| Compound | Symmetry | System | Method | Remark | Result |
|---|---|---|---|---|---|
| reaction MoCp2Cl2(g) + 2 AlH3(N(CH3)3)(g) → Mo(s) + 2 AlCl(g) + 2 N(CH3)3(g) + 5/2 CH2CHCCH(g) + 3 H2(g) | - | - | ωB97M(2) with measured sublimation enthalpies | the same calculation in ωB97M-V missed its lab check | enthalpy change of the reaction at 298 K 7.18 eV |
| bixbyite In2O3 | Ia-3 | Al on In's site next to Ga on In's site, charge +1, spin 1/2, on the In site with 6 O at a mean 2.18 Å and the In site with 6 O at a mean 2.19 Å, about C1 symmetry, nucleus: In with 6 O at 2.12 to 2.35 Å, 2.35 Å from the atom with the most spin | HSE06 hybrid DFT | the isotropic part lacks core polarization | ¹¹⁵In hyperfine A-tensor eigenvalue with the smallest absolute value -33.5 MHz; ¹¹⁵In A-tensor principal component (middle in magnitude) -35.0 MHz; ¹¹⁵In HFC tensor principal value of greatest magnitude -40.5 MHz |
| wurtzite zinc monoxide | P6₃mc | Cu–vacancy defect pair (Cu_Zn–V_Zn), N↑ − N↓ equivalent to 3 μB at q = 0 and 2 μB at q = -1 | DD-r²SCAN | a lower electronic state was found; the carrier changes its orbital on the way; from an extrapolated curve; such barriers missed their lab check, and real ones can be far lower | classical barrier for electron capture at charge state 0 (configuration-coordinate diagram) 0.26 eV; height of the crossing point above the initial-state minimum in the configuration coordinate diagram, hole capture at q = -1 0.08 eV |
| B20 CoSi(001) / 7 atomic planes of N-terminated rock-salt TaN(111) / B20 CoSi(001) junction | - | bottom layer first, near-coincidence cell with 5, 12 and 5 surface unit cells, strain no more than 2.7%, twist angles between neighbouring crystals' close-packed directions θ1 = 7°, θ2 = 7° | LDA + Landauer transport | the same calculation in r2SCAN missed its lab check on sharp joins of pure metals; an idealized interface; a layer is distorted or partly rebuilt; sensitive to the cell, as the crystal has few channels; its magnetic state is unsure | RA_↑ 163 fΩ m²; AR_↓ 163 fΩ m² |
| wurtzite gallium mononitride | - | F–Fe defect pair (F_N–Fe_Ga), charge +1, spin 2, about Cs symmetry, nucleus: Ga with 4 N at 1.92 to 1.96 Å, 3.21 Å from the atom with the most spin, mean of 2 alike | HSE06 hybrid DFT | the isotropic part lacks core polarization | ⁶⁹Ga principal hyperfine coupling constant (smallest in magnitude) 11.8 MHz; intermediate-magnitude principal value of the ⁶⁹Ga hyperfine tensor 12.6 MHz; largest-magnitude principal value of the ⁶⁹Ga hyperfine tensor 15.6 MHz |
| Al(CH₃CH(CH₂)CH₃)3I* → Al(CH₃CH(CH₂)CH₃)3* + I* on the Al-terminated D0₂₃ ZrAl₃(110) surface | - | - | harmonic transition-state theory on optB88-vdW//rev-vdW-DF2 | the same calculation in rev-vdW-DF2 missed its lab check on barriers; an adsorbate has partly split; a reactant or product has no intact minimum | log10 k_fwd (s⁻¹) at 200 °C 6.3; log10 k_fwd (s⁻¹) at 300 °C 7.3; log10 k_fwd (s⁻¹) at 400 °C 8.0 |
| quartz-type germanium(IV) oxide | - | Al–Y defect pair (Al_Ge–Y_Ge), charge -1, spin 1/2, about C1 symmetry, nucleus: Y with 4 O at 2.07 to 2.22 Å, part of the defect, 2.22 Å from the atom with the most spin | HSE06 hybrid DFT | the isotropic part lacks core polarization | A_iso(⁸⁹Y) 7.99 MHz; ⁸⁹Y dipolar hyperfine coupling constant T (A∥ = A_iso + 2T) -1.55 MHz |
| non-crystalline In-Zn oxide of metal composition In:Zn = 2:1 | - | H atom (neighbours In at 1.84 Å (which has 4 O), In at 1.85 Å (4 O); nearest O at 2.55 and 2.58 Å) at an O vacancy holding two H (charge 0; as two H on metals; the missing O was bonded to 3 In and 1 Zn; nearest metals In at 2.0 Å, In at 2.1 Å, In at 2.4 Å, Zn at 2.7 Å and In at 3.3 Å) | r2SCAN meta-GGA | such values missed their lab check, which had only other elements; a learned potential made the glass | ²H quadrupole coupling constant C_Q 0.071 MHz; electric-field-gradient (EFG) asymmetry η 0.09 |
| reaction chd* → cyclo[CH2CHCHCHCHCH]* + H* on Ir(111) precovered with 2.5 Me-amd per nm² | - | 1.61 nm² cell, Me-amd: N,N'-dimethylacetamidinate, chd: 1,3-cyclohexadiene | harmonic transition-state theory on r²SCAN+rVV10//rev-vdW-DF2 | the same calculation in rev-vdW-DF2 missed its lab check on clean surfaces' barriers; may be too fast, as any rise to the separated fragments isn't counted | log10 k_fwd (s⁻¹) at 200 °C 6.7; log10 k_fwd (s⁻¹) at 300 °C 7.8; log10 k_fwd (s⁻¹) at 400 °C 8.6 |
| reaction Ti(CH3CH(CH3)O)* + H* → Ti* + CH3CH(CH3)OH* on Si/Ti-terminated Ti5Si3(0001) | - | - | r²SCAN+rVV10//rev-vdW-DF2 | this method puts whole depositions too far uphill; run without spin, with rev-vdW-DF2's change with spin added; the program warned about an electronic state | energy of reaction with all species adsorbed separately 2.64 eV |
| hydroxylated α-cristobalite SiO₂(101) (single silanols, 4.9 OH/nm²) | - | reaction O-Si(SiCl3)Cl2* + NH3 → O-SiCl2(NH2)* + SiHCl3 (co-reactant's ligand exchange; following O-H* + Si2Cl6 → O-Si(SiCl3)Cl2* + HCl; the grafted Si is bonded to one O of the surface; SiCl3 = trichlorosilyl), simulation box cross-sectional area: 1.63 nm2 | transition-state theory on r²SCAN+rVV10 | this method missed its lab check on barriers | log10(r/s⁻¹) per free site from the gas at 1 Torr and 100 °C -6.3; log10(r/s⁻¹) per free site from the gas at 1 Torr and 200 °C -4.8; log10(r/s⁻¹) per free site from the gas at 1 Torr and 300 °C -3.7; log10(r/s⁻¹) per free site from the gas at 1 Torr and 400 °C -3.0; log_10 k(100 °C) for barrier crossing by the adsorbed reactant (k in s⁻¹) -3.0; log_10 k(200 °C) for barrier crossing by the adsorbed reactant (k in s⁻¹) 0.3 |
| Al-for-Mo substitution at the CSL interface of tetragonal MoSi₂(110) and WC-type TaN(0001) (N-terminated) | - | substituting for Mo on the interface plane, one solute atom per 0.71 nm², matched at 4:9 surface cells, rotated by 0.1°, TaN strained by 2.8% and 2.5% | r2SCAN meta-GGA | not checked against measurements; an idealized interface, with no sites tried inside the TaN; a lower, rearranged form isn't counted; may not be fully relaxed | impurity segregation energy with respect to a substitutional lattice site in bulk MoSi₂ (negative if bound) -4.15 eV |